Calculated properties

* Zn$_{0.67}$Mg$_{0.33}$O:Ca (4.17 cat%), layered hexagonal structure with the layers fixed flat, zero stress, one Zn$_{30}$Mg$_{16}$Ca$_{2}$O$_{48}$ special quasirandom structure (SQS): r²SCAN (remark: not checked against measurements) lattice constant a 3.469 Å, lattice constant c 4.367 Å
* α-cristobalite SiO2(101) with 4.9 single silanols per nm², adsorbed product of the step O-HfCl3* + AcOH → O-HfCl2(OAc)* + HCl (earlier: HfCl4 binds at O-H and loses Cl as HCl), coverage 0.61 per nm²: r²SCAN on r²SCAN+rVV10 geometries (remark: the product may have lower forms) shift of the vacuum level by the adsorbate (relative to the adsorbate-free surface) 0.15 eV
* ZrSiO4 (I41/amd), N on O's site next to N on O's site, charge -1, spin 1/2, about C1 symmetry, nucleus: N with 1 Si at 1.66 Å and 2 Zr at 2.04 to 2.19 Å, part of the defect, 2.76 Å from the atom with the most spin: r²SCAN on HSE06 geometries (remark: this charge is never the stable one; in a test radical the isotropic part was over 25% off the all-electron value) isotropic ¹⁴N hyperfine coupling a 14.3 MHz, axial ¹⁴N hyperfine coupling b (A∥ = a + 2b) 7.94 MHz
* HfB2 (P6/mmm), Al migration by the interstitial mechanism: RPBE on r²SCAN geometries (remark: not checked against measurements; may not be converged with the cell's size) solution energy at the highest saddle (against bulk Al) 13.16 eV
* aminated m-HfO$_{2}$(001) surface with bridging NH$_{2}$ and bridging OH coverages of 3.8 and 3.8 nm⁻², respectively, C atom (bonded to 3 H and C; one of 2 alike) of intact adsorbed iPrOH, adsorbed at a surface density of 0.95 × 10¹⁴ per cm²: HSE06 ΔSCF on r²SCAN+rVV10 geometries (remark: its lab check passed, but had no case like this; the surface is metastable, as it has a lower form) core-level C 1s binding energy (from the vacuum level of the adsorbate-free surface, calibrated to one measured line) 290.27 eV
* Ta(CH$_{3}$O)$_{4}$(NH)* → Ta(CH$_{3}$O)$_{4}$* + NH* on the N-terminated ε-TaN(10$\bar{1}$1) surface: r²SCAN+rVV10//rev-vdW-DF2 (remark: the same calculation in rev-vdW-DF2 missed its lab check) activation barrier from the adsorbed reactant 0.36 eV
* isolated Re atom on defective free-standing ML 1T-SnS$_{2}$ (one V_S, upper S sublayer), adsorbed from above, 47-atom sheet supercell: r²SCAN+rVV10 highest filled level relative to the vacuum (on the atom's side) -6.18 eV, lowest empty level relative to the vacuum (on the atom's side) -5.44 eV
* HCOO on Ru(0001) with 4.9 preadsorbed C$_{2}$H$_{5}$ per nm², cell cross-section 1.02 nm^2: RPBE//rev-vdW-DF2 (remark: the same calculation in rev-vdW-DF2 missed its lab check on clean surfaces; the layer has a lower arrangement that the search missed; the search may have missed a lower arrangement of the layer) formation energy (against H2O(g), CH4(g) and H2(g)) 1.76 eV, change in adsorption energy from the clean surface (positive if weaker) 0.19 eV
* GaAl7N8 (Cm), Gd on Al's site, an ordered alloy, on the 2a site with 4 N neighbours at a mean 1.90 Å, with the pure elements as reservoirs: r²SCAN with HSE06 band edges (remark: not converged with the cell's size; the guest's 4f shell is frozen; not checked against measurements) formation energy with Fermi level in mid gap 1.90 eV, most stable charge with Fermi level in mid gap 0.00 e
* Zn interstitial near the interface of noncrystalline SiO$_{2}$ on noncrystalline InGaZnO$_{4}$ (model 2), 3.9 Å into the amorphous SiO2 from interface 2, bonded to 3 O at charge +2, unbonded at charge 0: TASK (remark: one site in one model; shallow levels aren't counted; its depth differs with its charge) stable charge across the gap of amorphous InGaZnO4 2 e
* one H2 molecule on free-standing monolayer 1H-MoS2 with a vacancy of one Mo and all its six S neighbours, dissociated and chemisorbed: r²SCAN+rVV10 (remark: one such state, which may not be the lowest) distance of its centre of mass from the sheet's mid-plane 0.01 Å, lateral distance of its centre of mass from the defect's centre 2.14 Å, Bader charge of the molecule's atoms together -0.73 e, shortest distance from the molecule's H to the sheet's Mo 1.87 Å, H-H distance between the molecule's formerly bonded atoms 2.097 Å, largest displacement of an atom of the sheet 0.05 Å
* reaction SiF* → F* + Si* on Si-terminated NbSi2(10-12) precovered with 13.7 Si per nm², cell cross-section 1.53 nm^2: r²SCAN+rVV10//rev-vdW-DF2 (remark: the same calculation in rev-vdW-DF2 missed its lab check on clean surfaces' barriers; the layer has a lower arrangement that the search missed; the surface itself rearranges) energy of the transition state less that on the clean surface, both relative to the gas -0.29 eV
* H-transfer step from adsorbed CH$_{3}$CH$_{2}$CH$_{3}$ to the Rh(100) surface, CH$_{3}$CH$_{2}$CH$_{3}$* → CH$_{3}$CH$_{2}$CH$_{2}$* + H*: harmonic transition-state theory on optB88-vdW//rev-vdW-DF2 (remark: the same calculation in rev-vdW-DF2 missed its lab check on barriers) log10 of the forward rate constant in s⁻¹ (200 °C) 7.5, log10 of the forward rate constant in s⁻¹ (300 °C) 8.3, log10 of the forward rate constant in s⁻¹ (400 °C) 8.9, log10 of the backward rate constant in s⁻¹ (300 °C, per site at unit coverages) 8.4, log10 of the reaction probability per collision from the gas (300 °C) -2.4
* amorphous In-Ga-Zn oxide (In:Ga:Zn = 1:4:1), O atom (neighbours Ga at 1.86 Å (which has 4 O), Ga at 1.94 Å (4 O), Zn at 2.07 Å (5 O), In at 2.35 Å (6 O); 3.4 Å from the defect) at an O vacancy holding one H (charge -1; as H on metal; the missing O was bonded to 1 In and 2 Ga; nearest metals In at 1.8 Å, Ga at 1.8 Å, Ga at 2.4 Å, Ga at 3.2 Å and Ga at 3.3 Å): r²SCAN (remark: not checked against measurements; a learned potential made the glass; metals trap two of the electrons, and in HSE06 such forms are almost never as stable as charge +1; without the cell's charged background, about 0.2 eV higher per unit of positive charge; with the core hole its sign may differ) initial-state O 1s binding-energy shift (relative to its element's mean in the defect-free film) -0.01 eV, initial-state O 1s binding-energy shift (relative to the same atom without the defect) 0.42 eV
* hydroxylated (0001) surface of wurtzite ZnO with 5.6 bridging OH groups per nm², surface Zn atom (bonded to 4 O, and to Cl of the adsorbate; 1.2 Å below the adsorbate-free surface's top heavy atom; one of 2 alike) beside reacted Cl2 (split into Cl (on Zn) and Cl (on O and Zn)), adsorbed at a surface density of 0.92 × 10¹⁴ per cm²: HSE06 ΔSCF on r²SCAN+rVV10 geometries (remark: its lab check passed, but had no case like this; the slab has an unscreened polarization field; the slab's own field lowers the top's lines by roughly 0.2 eV against the substrate's; other products may be lower) core-level Zn 2p3/2 binding-energy shift (relative to the substrate's own line) 0.23 eV
* β-phase Si$_{3}$N$_{4}$(0001) at coverages of 6.0 NH$_{2}$ nm⁻² and 6.0 NH nm⁻², reaction N-H* + SiH2(NMe2)2 → N-SiH2(NMe2)* + HNMe2 (first ligand exchange), slab area 1.50 nm² per cell: r²SCAN+rVV10 (remark: charges from the smooth valence density) Bader charge of the reacting H atom at the transition state 0.47 e, Bader charge of the reacting Si atom at the transition state 2.86 e
* amorphous Ga-Zn oxide (Ga:Zn = 5:1), O atom (bonded to 3 Ga; 3.44 Å from the defect) at an O vacancy (charge +2; the missing O was bonded to 3 Ga and 1 Zn; nearest metals Ga at 1.9 Å, Ga at 2.3 Å, Zn at 2.5 Å, Ga at 2.8 Å and Ga at 3.0 Å): r²SCAN (remark: not checked against measurements; a learned potential made the glass; includes a lasting rearrangement of the glass; without the cell's charged background, about 0.2 eV higher per unit of positive charge; with the core hole its sign may differ) initial-state O 1s binding-energy shift (relative to its element's mean in the defect-free film) 0.71 eV, initial-state O 1s binding-energy shift (relative to the same atom without the defect) 0.40 eV
* interstitial Ni in amorphous Hf$_{2}$Si$_{2}$O$_{5}$N$_{2}$, charge state -1, E$_{F}$ at midgap, averaged over the lowest-energy site of each cell: r²SCAN (remark: not checked against measurements; a learned potential made the glass) solution energy (against bulk Ni) 2.43 eV, solution energy (against a free Ni atom) -2.16 eV
* thermal ALD of MoSi2 on Si-terminated hexagonal MoSi2(10-11) from Mo(N(CH3)2)4, then SiH4, doses: 10 Pa for 2 s then 100 Pa for 10 s, with 5 s purges: a mean-field microkinetic model on rev-vdW-DF2 (worse than guessing on published processes) (remark: this model missed its lab check; growth from the precursor alone may be false; the model has no sink for the precursor's carbon, so any that stays limits growth; saturation is unsure, as dense layers rebuild the surface; unlimited, CVD-like growth from an endless supply of gas, with solid C favoured; the precursor alone deposits more if its residues can form a compound) net Mo growth per cycle (400 °C) 4500 atoms/nm², net Si growth per cycle (400 °C) 9000 atoms/nm²
* amorphous Ta2O5 with 4.7 OH per nm², reaction O-H* + AlCl3 → O-AlCl2* + HCl (first ligand exchange), 1.27 nm² cell: HSE06-D3(BJ)//r²SCAN+rVV10 (remark: r2SCAN+rVV10 missed its lab check on barriers; a higher saddle may lie on the way; one patch of a glass that a learned potential made; other bonds change too) activation barrier (from the adsorbed state) 1.16 eV
* 4H-SiC (No. 186), substitutional Al impurity at the Si site paired with a substitutional Cl impurity at the C site ($\mathrm{Al_{Si}}$–$\mathrm{Cl_{C}}$), 4H polytype, charge -1, spin 1/2, on the hexagonal site of C and the quasi-cubic site of Si, about C1 symmetry, nucleus: Si with 4 C at 1.88 to 1.90 Å, 2.65 Å from the atom with the most spin: DD-PBE0 on HSE06 geometries (remark: rough, as it's sensitive to the k-mesh; the isotropic part lacks core polarization) isotropic ²⁹Si hyperfine coupling a -29.0 MHz, axial ²⁹Si hyperfine coupling b (A∥ = a + 2b) -1.32 MHz
* monoclinic ScAl$_{7}$N$_{8}$ (No. 8), substitutional K impurity at the Al site ($\mathrm{K_{Al}}$), ordered alloy, Wyckoff position 2a, neighbors: 4 N, mean distance 1.91 Å, optimal growth conditions for incorporation on this site, element-referenced chemical potentials K: 0 eV, Al: -2.23 eV: r²SCAN with HSE06 band edges (remark: a lower state may be missing; the host itself is unstable; the chemical potentials are unsure; not converged with the cell's size; not checked against measurements) formation energy with Fermi level at valence band top (charge -2) 10.31 eV, formation energy with Fermi level in mid gap 4.97 eV
* amorphous In-Ga mixed oxide with a molar In-to-Ga ratio of 1:5, Ga atom (bonded to 4 O at 1.79 to 1.91 Å) (the higher in coupling of 2 such), pristine, quenched model 3: LAK on r²SCAN geometries (remark: such values missed their lab check; a learned potential made the glass) quadrupole coupling C_Q of ⁷¹Ga 18.1 MHz
* bare InP(110), In atom (in C2H6In; bonded to 2 C, and to 2 P of the surface) of the adsorbed product of the step InMe3 → InMe2* + Me*, coverage 0.68 per nm²: r²SCAN ΔSCF on r²SCAN+rVV10 geometries (remark: its lab check passed, but had no case like this; the product may have lower forms) core-level In 3d5/2 binding-energy shift (relative to the substrate's own line) 0.14 eV, initial-state part of the In 3d5/2 shift (relative to the substrate's own line) -0.31 eV, final-state (screening) part of the In 3d5/2 shift (relative to the substrate's own line) 0.45 eV
* aqueous oxidation of the Si-H bond of Si-H at a corner of a ten-atom cage cut from silicon and capped with H, as on a (111) face (a cluster model of silicon) by H2O2 with HF, 3 more explicit waters, c(etchant) = 1 mol/L, etchant preassembled, oxidation in one step: ωB97M-V/SMD//B3LYP-D4 (remark: this method missed its lab check) electronic energy of the reactant complex relative to the separated reactants -24.9 kJ/mol, electronic energy of the transition state relative to the separated reactants (Si-O forms, H-O forms, Si-H breaks, O-O breaks and 4 H transfers) 96.3 kJ/mol, electronic energy of the product complex relative to the separated reactants -440.3 kJ/mol
* fluorinated (111) face of bixbyite-structured In$_{2}$O$_{3}$ carrying 3.4 bridging fluorine atoms per square nanometer, reacted hexafluoroacetylacetone (enol) (split into C5HF6O2 (on In) and H (on O)), adsorbed at a surface density of 0.56 × 10¹⁴ per cm²: r²SCAN on r²SCAN+rVV10 geometries (remark: other products may be lower) shift of the vacuum level by the adsorbate (relative to the adsorbate-free surface) -0.16 eV
* Ir(CH$_{2}$CHCH$_{2}$)(CO)$_{3}$* → Ir(CH$_{2}$CCH$_{2}$)(CO)$_{3}$* + H* on Ir(211) precovered with 7.7 CO/nm², cell cross-section 1.82 nm^2: r²SCAN+rVV10//rev-vdW-DF2 (remark: the same calculation in rev-vdW-DF2 missed its lab check on clean surfaces' barriers; an adsorbed state may be short-lived; it may split as it lands) activation barrier from the adsorbed reactant 0.14 eV
* aqueous-phase scission of the germanium–oxygen bond in Ge(OH)F$_{2}$-OGe(OH)$_{3}$ (a molecular model for GeO$_{2}$) by the HF$_{2}$⁻ ion, with 3 extra explicit water molecules and 1 M etchant, via an associative route: LC-ωPBE-D3(BJ)/SMD//B3LYP-D4 (remark: this method missed its lab check) Gibbs energy of the fourth transition state relative to the separated reactants (Ge-F forms and H transfer, 25 °C) -8.1 kJ/mol, Gibbs energy of the fourth intermediate relative to the separated reactants (adduct, 25 °C) -44.2 kJ/mol, Gibbs energy of the fifth transition state relative to the separated reactants (H transfer, 25 °C) -30.5 kJ/mol, Gibbs energy of the fifth intermediate relative to the separated reactants (adduct, 25 °C) -39.6 kJ/mol, Gibbs energy of the sixth transition state relative to the separated reactants (Ge-O breaks, 25 °C) -18.9 kJ/mol
* substitutional S on the O site near the interface of amorphous HfO$_{2}$ on monolayer MoS$_{2}$, 6.0 Å into the amorphous HfO2 from interface 1, at a site bonded to 3 Hf, Fermi level at the VBM of monolayer MoS2, against orthorhombic S8 and O2 molecules: r²SCAN+rVV10 (remark: one site in one model; not checked against measurements) formation energy (charge +2) 2.25 eV, formation energy (charge +1) 3.36 eV, formation energy (charge 0) 3.54 eV
* elementary step Al(CH$_{3}$)$_{3}$* → Al(CH$_{3}$)$_{2}$* + CH$_{3}$* over the Al termination of Al$_{3}$Ti(110) covered by an additional 17.1 Al atoms per nm², cell cross-section 1.4 nm^2: optB88-vdW//rev-vdW-DF2 (remark: the same calculation in rev-vdW-DF2 missed its lab check on clean surfaces' barriers; the surface itself rearranges) activation barrier from the adsorbed reactant 0.12 eV, reverse activation barrier from the separately adsorbed products 0.11 eV, energy of the transition state relative to the gas-phase reactant -0.68 eV
* RuSi (Pm-3m), V migration by the vacancy mechanism, on Si's site, paired with a vacancy of Si: r²SCAN Bader charge of V (in the lowest state) 1.24 e, magnetic moment of V (in the lowest state) 0 μB, relaxation volume (in the lowest state) -4.2 Å³, shortest V-Ru distance (in the lowest state) 2.52 Å, shortest V-Si distance (in the lowest state) 2.88 Å
* HF-mediated Al–P bond scission in the AlP model cluster Al(OH)$_{2}$(H$_{2}$O)-PH$_{2}$ in water, 3 additional explicit H₂O, etchant at 1 mol L⁻¹, path starting with binding of the new group at the metal center: ωB97M-V/SMD//B3LYP-D4 (remark: this method missed its lab check; no saddle was found, so a constrained structure stands in for it; includes the metal's uptake of water; the metal may hold too few waters) electronic energy of the third transition state relative to the separated reactants (Al-P breaks) -145.6 kJ/mol